First-principles data

Compound	Theory	Energy relative to the starting structure [eV]
Si: the Si(001) surface with 1 B and 2 Si added, structure c760b6	PBEsol	0.10